First-principles data

MgZnBe2Te4 (No. 7) | a search for surface states (r²SCAN+rVV10) (remark: may differ on a face or cut of like energy) | calculated surface electronic gap from a semilocal exchange-correlation functional: 2.44 eV
Ga2Ge2O7 (C2/c) | a search for surface states (r²SCAN) (remark: may differ on a face or cut of like energy) | calculated surface electronic gap from a semilocal exchange-correlation functional: 3.19 eV
CaScAl3O7 (No. 2) | a search for surface states (r²SCAN) | calculated surface electronic gap from a semilocal exchange-correlation functional: 4.70 eV
Ag2Ga2Te3Se (C2) | a search for surface states (r²SCAN+rVV10) (remark: may differ on a face or cut of like energy) | calculated surface electronic gap from a semilocal exchange-correlation functional: 0.77 eV
AgGaSi3H2Cl3 (No. 12) | a search for surface states (r²SCAN) | calculated surface electronic gap from a semilocal exchange-correlation functional: 1.72 eV
Mg23ZnSb4As4N8 (No. 25) | a search for surface states (r²SCAN) | calculated surface electronic gap from a semilocal exchange-correlation functional: 1.19 eV
Mg4InAsTe4 (No. 36) | a search for surface states (r²SCAN) (remark: may differ on a face or cut of like energy) | calculated surface electronic gap from a semilocal exchange-correlation functional: 2.32 eV
SrSi4O9 (No. 5) | a search for surface states (r²SCAN) | calculated surface electronic gap from a semilocal exchange-correlation functional: 5.09 eV
aluminum arsenide | a search for surface states (r²SCAN+rVV10) | calculated surface electronic gap from a semilocal exchange-correlation functional: 1.28 eV
Cu3Ga3Si5P8S4 (I-4) | a search for surface states (r²SCAN) | calculated surface electronic gap from a semilocal exchange-correlation functional: 1.33 eV
Ra4In7AlTe16 (Pm) | a search for surface states (r²SCAN+rVV10) (remark: may differ on a face or cut of like energy) | calculated surface electronic gap from a semilocal exchange-correlation functional: 1.52 eV
beryllium telluride (No. 216) | a search for surface states (r²SCAN+rVV10) | calculated surface electronic gap from a semilocal exchange-correlation functional: 1.94 eV
InAlP2 (No. 26) | a search for surface states (r²SCAN) (remark: may differ on a face or cut of like energy) | calculated surface electronic gap from a semilocal exchange-correlation functional: 1.68 eV
MgBe4Se2S3 (P3m1) | a search for surface states (r²SCAN+rVV10) | calculated surface electronic gap from a semilocal exchange-correlation functional: 2.58 eV
Mg4InSbTe4 (No. 8) | a search for surface states (r²SCAN) (remark: may differ on a face or cut of like energy) | calculated surface electronic gap from a semilocal exchange-correlation functional: 2.01 eV
Mg4ZrN4 (P-1) | a search for surface states (r²SCAN) | calculated surface electronic gap from a semilocal exchange-correlation functional: 1.61 eV
RaAg2GeS4 (No. 23) | a search for surface states (r²SCAN) (remark: may differ on a face or cut of like energy) | calculated surface electronic gap from a semilocal exchange-correlation functional: 1.17 eV
zinkosite (zinc sulphate) | a search for surface states (r²SCAN) (remark: the crystal distorts in a learned potential) | calculated surface electronic gap from a semilocal exchange-correlation functional: 4.39 eV
gallium phosphate (No. 33) | a search for surface states (r²SCAN) | calculated surface electronic gap from a semilocal exchange-correlation functional: 5.20 eV